DFT results

Task: estimate the HSE06 result for PaThO4 (space group Fd-3m).
Answer: calculated bandgap 2.03 eV

Q: What does r2SCAN give for a MgAs2O6(010) slab (space group C2/c)?
A: The E_surf is 0.84 J/m^2.

Task: estimate the r2SCAN result for CaSnP2O8 (space group C2/m).
Answer: ρ_calc 3.83 g/cc, energy relative to competing phases 2 meV/atom and atomization energy per atom 5.45 eV/atom

Q: What does PBEsol give for NbZr2CTe (space group Cmcm)?
A: The calculated bandgap is 0.00 eV.

Q: What does r2SCAN give for a CoFeTaTiAs2(100) slab (space group Pmm2) (spin-unpolarized)?
A: The E_surf is 2.46 J/m^2.

Q: What does r2SCAN give for Pt4Th3 (space group R-3)?
A: The ρ_calc is 15.41 g/cc, the energy relative to competing phases is 9 meV/atom, the atomization energy per atom is 7.08 eV/atom and the N(EF) is 0.61 per eV per atom.

Task: estimate the r2SCAN result for Sn4CuS8 (space group F-43m).
Answer: net spin moment 0.00 μB/atom

Task: estimate the r²SCANh result for TlZn16Ge8Si8As31 (space group P1).
Answer: net spin moment 0.00 μB/atom

Q: What does HSE06 give for Al6Ga5SbAs10 (space group Imm2)?
A: The calculated minimum direct band gap is 1.31 eV, the bandgap calculated with spin–orbit coupling (SOC) is 1.27 eV, the ρ_calc is 4.45 g/cc and the energy relative to competing phases is 10 meV/atom.

Task: estimate the r2SCAN result for Ti2NaN3 (space group P-3m1).
Answer: ρ_calc 4.20 g/cc, energy relative to competing phases -67 meV/atom and atomization energy per atom 5.64 eV/atom

Q: What does r²SCAN+rVV10 give for Ac4AsP3 (space group Pm-3m)?
A: The ΔHf is -1.75 eV/atom.

Task: estimate the HSE06 result for Cu2ScGaO4 (space group C2/c).
Answer: volume per atom 11.9 Å3/atom

Q: What does optB86b-vdW give for Nb2AlLiSe4Cl3 (space group R3)?
A: The calculated bandgap is 0.00 eV.

Q: What does r2SCAN give for CaPb2MgO6 (space group Pmn21)?
A: The net spin moment is 0.00 μB/atom.

Task: estimate the r²SCAN, against HSE06's band edges result for the point defect Mg(Al) in magnesium aluminate spinel.
Answer: EA − EV 1.67 eV and depth of the deepest CTL from the closest band edge 1.67 eV

Task: estimate the r²SCAN+rVV10 result for the (01-18) surface of InGaTe2 (space group R3m) (remark: may be polar).
Answer: E_surf 0.44 J/m^2

Task: estimate the r2SCAN result for CeThO4 (space group I41/amd).
Answer: ρ_calc 8.60 g/cc, energy relative to competing phases 8 meV/atom and atomization energy per atom 7.49 eV/atom

Task: estimate the r2SCAN result for Al3Ac3Lu2O12 (space group Ia-3d).
Answer: K0 146 GPa

Q: What does r²SCANh give for InCd7P16 (space group P1)?
A: The volume per atom is 23.4 Å3/atom.

Q: What does r²SCAN+rVV10 give for the (301) surface of CsTl3F4 (space group Pm)?
A: The E_surf is 0.27 J/m^2.

Q: What does r²SCAN+rVV10 give for Cu2SrGeSe4 (space group I222)?
A: The elongation ratio of the Wulff shape is 1.39, the degree of flatness of the equilibrium particle shape is 1.21, the Wulff area ratio A_{hkl}/A_total for the dominant form is 27 %, the average surface energy γ_avg of the Wulff particle is 0.49 J/m^2, the 5 nm particle formation energy is -0.666 eV/atom and the sphericity of the equilibrium crystal shape is 0.92.

Task: estimate the PBEsol result for Ti5ScN3 (space group C2/m).
Answer: ρ_calc 4.70 g/cc, energy relative to competing phases 42 meV/atom and N(EF) 0.42 per eV per atom

Task: estimate the r2SCAN result for a Hf8N(111) slab (space group Pnnm).
Answer: E_surf 2.24 J/m^2

Q: What does band alignment (HSE06, as a correction to r²SCAN+rVV10) give for a Mo3Cd3Sr4Ba2O18(0001) slab (space group P-3) (against: GaAs)?
A: The HSE06 conduction band offset relative to GaAs for the most stable surface is 1.74 eV, the hybrid-functional (HSE06) hole barrier ΔEv from GaAs for the most stable surface is 0.59 eV and the minimum band offset relative to GaAs (HSE06) is 0.59 eV.